At the r2SCAN level, Ti₄Mn₂C (space group Fd-3m) shows a magnetization M of 0.34 μB/atom. According to HSE06, Sc₂Be₅C₄ (space group P6₃/mmc) has a computed E_g^dir of 2.39 eV. According to r2SCAN, Na2Ni3TiO6 (space group C2/m) has a ΔE_f of -1.87 eV atom⁻¹. At the r2SCAN level, the Ni₄GaAl₂(001) surface (space group I4/mmm) (spin polarisation off) shows a specific surface energy of 1.93 J m⁻². According to HSE06, CaCu₂Co₂AuGe₂O₁₂ (space group Pnnn) has a magnetization M of 0.05 μB/atom. According to r2SCAN, TiFeZn (space group P3m1) has a magnetization M of 0.38 μB/atom. At the r2SCAN level, TaRh3Ge3 (space group P63/mmc) shows a crystal density of 10.28 g/cm3, an energy relative to competing phases of 394 meV atom⁻¹, an atomization energy per atom of 5.32 eV atom⁻¹ and an electronic density of states at the Fermi level N(E_F) of 0.48 per eV per atom. At the r2SCAN level, LaScHfO₅ (space group Pnnm) shows a ΔE_f of -3.63 eV atom⁻¹. According to r2SCAN, Cs₈PtAu₆ (space group Fm-3m) has a magnetization M of 0.00 μB/atom. At the r2SCAN+rVV10 level, FeGeS2 (space group P-1) shows a magnetization M of 0.01 μB/atom. According to r2SCAN+rVV10, SnC (space group R-3m) has a crystal density of 6.58 g/cm3, an energy relative to competing phases of 802 meV atom⁻¹, an atomization energy per atom of 4.79 eV atom⁻¹ and an electronic density of states at the Fermi level N(E_F) of 0.09 per eV per atom. At the r2SCAN level, Mn3Rh4Ge (space group R-3m) shows a shear elastic modulus of 80 GPa and a Young modulus of 207 GPa. According to r2SCAN, YTiN (space group Cmm2) has a magnetization M of 0.02 μB/atom. At the r2SCAN+rVV10 level, CdOI2 (space group P-1) shows a magnetization M of 0.00 μB/atom. According to r2SCAN+rVV10, Ca₂RuO₅ (space group P2₁/c) has a maximum local magnetic moment of 0.88 Bohr magnetons, a magnetization of 0.00 T and a magnetic energy difference ΔE = E_other − E_FM (lowest-energy other order) of -8 meV per magnetic atom. At the r2SCAN+rVV10 level, BaYCuO₃ (space group Pbcm) shows a volume of 17.6 Å3/atom. According to r2SCAN, Ba₂Ti₂Te₅ (space group P-1) has a ΔE_f of -1.38 eV atom⁻¹. At the r2SCAN level, Zr5Ga2Sb2 (space group Cmce) shows a crystal density of 7.15 g/cm3, an energy relative to competing phases of 26 meV atom⁻¹, an atomization energy per atom of 5.15 eV atom⁻¹ and an electronic density of states at the Fermi level N(E_F) of 0.70 per eV per atom. At the r2SCAN level, Mn₂Co₄GeSi (space group P4/mmm) shows a maximum local magnetic moment of 3.21 Bohr magnetons, a magnetization of 1.30 T, a magnitude of the spin polarization at the Fermi level of 97 % and a magnetic energy difference ΔE = E_other − E_FM (lowest-energy other order) of 167 meV per magnetic atom. At the r2SCAN level, the (011) surface of ScPtZn2 (space group Pmmn) shows a workfunction of 3.55 eV. At the PBE0 level, Ba₂LaF₇ (space group Immm) shows a computed energy band gap of 9.16 eV. According to r2SCAN, In₂MoO₅ (space group Cc) has a volume of 12.3 Å3/atom. According to r2SCAN, SrCu₂RhN₃ (space group P4/nmm) has a crystal density of 5.19 g/cm3, an energy relative to competing phases of 220 meV atom⁻¹, an atomization energy per atom of 4.27 eV atom⁻¹ and an electronic density of states at the Fermi level N(E_F) of 0.09 per eV per atom. At the UppASD on a fit to orders in HSE06 level, SrFe₄O₇ (space group P6₃/m) (couplings: orders-hse06, transition: Néel, kelvin: 300) shows a frequency at the top of the magnon spectrum at 300 K of 27.2 THz, a highest-energy magnon linewidth at 300 K of 1.6 THz and a T_N used for spin dynamics of 1023 K. In the lab, Ti2O3 (R-3c) shows a band gap of 0.1 eV. At the r2SCAN+DMFT at 600 K, paramagnetic level, Ti₂O₃ (space group C2/c) (double counting: following, bands: r2scan, kelvin: 600) shows an E_g (DMFT, paramagnetic) of 0.0 eV and a largest DMFT instantaneous on-site magnetic moment (z component) of 1.32 Bohr magnetons. According to HSE06, NaAuNb₄Br₄F₂₄ (space group P-1) has a computed energy band gap of 1.86 eV. At the r2SCAN+rVV10 level, HgCdTeSe (space group R3m) shows a ΔE_f of -0.40 eV atom⁻¹. At the r2SCAN+U+rVV10 level, NiCoSnO₅ (space group P-1) shows a maximum local magnetic moment of 2.69 Bohr magnetons, a magnetization of 0.00 T and a magnetic energy difference ΔE = E_other − E_FM (lowest-energy other order) of -209 meV per magnetic atom. According to r2SCAN, V₄MnNiIrSn (space group P4/nmm) has a volume of 14.1 Å3/atom. At the r2SCAN level, Ca₂Ni₃ (space group P4₃32) shows a maximum local magnetic moment of 0.36 Bohr magnetons, a magnetization of 0.09 T, a magnitude of the spin polarization at the Fermi level of 52 % and a magnetic energy difference ΔE = E_other − E_FM (lowest-energy other order) of 10 meV per magnetic atom. According to r2SCAN, GaZr₂MoN₅ (space group P1) has an energy relative to competing phases of 45 meV atom⁻¹. According to r2SCAN+rVV10, MgNiFeSnSe₄ (space group P4mm) has a maximum local magnetic moment of 2.59 Bohr magnetons, a magnetization of 0.01 T, a magnitude of the spin polarization at the Fermi level of 1 % and a magnetic energy difference ΔE = E_other − E_FM (lowest-energy other order) of -131 meV per magnetic atom.